DFT results

According to r2SCAN, an O atom (bonded to 1 In and 2 Ga; 2.98 Å from the defect) at an O vacancy (charge 0; the missing O was bonded to 1 In, 1 Ga and 1 Zn; nearest metals Ga at 1.5 Å, In at 1.6 Å, Zn at 2.2 Å, Ga at 3.3 Å and Ga at 3.6 Å) in amorphous In-Ga-Zn oxide (In:Ga:Zn = 1:4:1) (remark: such values missed their lab check; a learned potential made the glass) has a ¹⁷O quadrupolar coupling constant C_Q of 5.38 MHz and an asymmetry η<sub>Q</sub> of the quadrupole coupling tensor of 0.47.

At the PBEsol on HSE06 geometries level, Cl on O's site next to Mg on Al's site in α-Al2O3 in R-3c (charge +1, spin 1/2, about C1 symmetry, nucleus: Al with 6 O at 1.82 to 2.03 Å, 1.86 Å from the atom with the most spin) (remark: this charge is never the stable one; the isotropic part lacks core polarization) shows an isotropic component of the aluminum-27 hyperfine interaction of -18.7 MHz and an axial part b of the aluminum-27 hyperfine interaction (A∥ = A<sub>iso</sub> + 2b) of 0.51 MHz.

According to r²SCAN+rVV10, PH3 adsorbed on α-cristobalite SiO2(101) with 4.9 OCH3 per nm² (coverage 0.61 per nm², intact) has a shortest adsorbate-surface P(ads)···H(surf) contact (non-bonded) of 2.88 Å and a largest P-H bond length change, adsorbed minus free molecule of 0.003 Å.

At the rev-vdW-DF2//r²SCAN+rVV10 level, the etch step (*N)(*O)2SiF + HF(g) + NH3(g) → (*N)(*O)SiF2 + *OH + NH3(g) (HF breaking the Si-O back bond, with NH3 as the proton's relay) on non-crystalline Si<sub>2</sub>N<sub>2</sub>O with functional groups at areal densities of 1.7 nm⁻² (NH<sub>2</sub>), 3.4 nm⁻² (OH) and 3.4 nm⁻² (NH) (at the Si that starts bonded to F at 1.59, O at 1.62, O at 1.62 and N at 1.70 Å, whose 1.62 Å bond breaks, 1.18 nm² cell) (remark: r2SCAN+rVV10 missed its lab check on barriers; a higher saddle may lie on the way; a proton is already shared or passed in the adsorbed state; its edge-sharing tetrahedra may be unusually reactive; one patch of a glass that a learned potential made; one site of one small amorphous model; the saddle covers only a later part of the step; the surface is metastable, as it has a lower form) shows an E<sub>act</sub> (adsorbed reactants → TS) of 0.76 eV and a ΔE<sub>overall</sub> (maximum of later-state minus earlier-state energy, incl. desorption) of 1.28 eV.

At the RPBE-D3(0) on r²SCAN+rVV10 geometries level, one HCl molecule on H-terminated porous monolayer h-BN (free-standing, ten-atom two-fused-ring pore, 8 rim atoms with one H each) (the relaxed defect's two sides differ, and one is called the upper) (remark: r2SCAN+rVV10 missed its lab check on the few such cases measured; partly strain, at r2SCAN+rVV10's lattice constant) shows a barrier to pass through the sheet from its deepest physisorption well of 0.23 eV.

At the r²SCAN+rVV10 level, the removal of one surface atom as ZrO2(g) on ZrN(100), initially unterminated, after 7.2 N/nm² were exchanged for 2 O each (0.84 nm² cell) (remark: not checked against measurements; a rebuilt layer, which a real surface needn't reach; an upper bound) shows a removal energy at the easiest site found, with any ligands taken from the surface of 8.40 eV.

According to HSE06, a complex of a Sc atom occupying a Hf lattice site and H at an interstitial site in ordered Hf<sub>0.5</sub>Zr<sub>0.5</sub>O<sub>2</sub> in Pc, monoclinic (polar orthorhombic phase, Hf and Zr in alternate (001) planes, charge -1, spin 1/2, about C1 symmetry, nucleus: O with 1 H at 1.00 Å, 1 Sc at 2.16 Å, 1 Zr at 2.24 Å and 1 Hf at 2.28 Å, 3.42 Å from the atom with the most spin) (remark: this charge is never the stable one) has a p-orbital spin population in the atom's PAW sphere of 0.044 electrons.

According to r²SCAN on r²SCAN+rVV10 geometries, a surface Pt atom (bonded to 9 Pt, and to Xe of the adsorbate; level with the adsorbate-free surface's top heavy atom) beside reacted XeF2 (split into Xe (on Pt) and 2 × F (on Pt)) on bare Pt(111) slab (coverage 0.94 per nm²) (remark: other products may be lower) has an initial-state Bader charge of Pt (no core hole) of -0.01 e and a Bader atomic charge q(Pt) in the core-hole final state, hole charge counted of 0.04 e.

According to r²SCAN ΔSCF on r²SCAN+rVV10 geometries, a surface Hf atom (bonded to 6 O, and to Cl of the adsorbate; 3.2 Å below the adsorbate-free surface's top heavy atom; one of 2 alike) beside reacted WCl6 (split into Cl5W (on Hf and O) and Cl (on Hf)) on am-HfO<sub>2</sub> with a surface OH concentration of 6.7 per nm² (coverage 0.84 per nm²) (remark: its lab check passed, but had no case like this; one small patch, and a learned potential made the glass; other products may be lower; less sure for a transition metal in a compound) has a binding energy offset of the hafnium 4f7/2 photoemission peak from the substrate's own peak of 0.70 eV, an initial-state contribution to the substrate-referenced hafnium 4f7/2 binding-energy shift of 0.72 eV and a final-state component of the Hf 4f7/2 CLS (referenced to the substrate line) of -0.02 eV.

According to r2SCAN, Al<sub>2</sub>SiO<sub>5</sub>/GaN(0001) interface with a nearby oxygen vacancy (4.0 Å into the amorphous Al2SiO5 from interface 1, the Ga face, (0001), of GaN against Al2SiO5, at a site bonded to 2 Al + 1 Si) (remark: one site in one model; one charge is only metastable; a nearby site is lower; a lower state of another sort isn't counted; includes a wider rearrangement of the stack; a lower structure may be missing; the same calculation in HSE06 missed its lab check) has an ε(+2/+1) − E<sub>VBM</sub>, GaN of 2.73 eV.

According to r²SCAN with a full core hole, an O atom (neighbours Ga at 1.95 Å (which has 5 O), In at 2.18 Å (6 O), In at 2.18 Å (6 O), In at 2.32 Å (5 O)) in amorphous indium gallium zinc oxide with an atomic ratio of In:Ga:Zn = 2:3:1 (defect-free, quenched sample 4, 1 eV broadening, energy scale calibrated to ZnO's measured peak) (remark: not checked against measurements; a learned potential made the glass) has a σ<sub>peak</sub> (O K-edge absorption, 1st of 3 peaks) of 0.92 Mb, an O K-edge absorption cross section at the 2nd of 3 peaks of 0.94 Mb and a photoabsorption cross-section σ at the 3rd of 3 O K-edge peaks of 0.35 Mb.

According to rev-vdW-DF2//r²SCAN+rVV10, the removal of one surface atom as NbI5(g) on initially bare Nb(110), after adsorbing 13.0 I per nm² (0.92 nm² cell) (remark: not checked against measurements; a rebuilt layer, which a real surface needn't reach; an upper bound) has a removal energy at the easiest site found, with any ligands taken from the surface of 1.99 eV.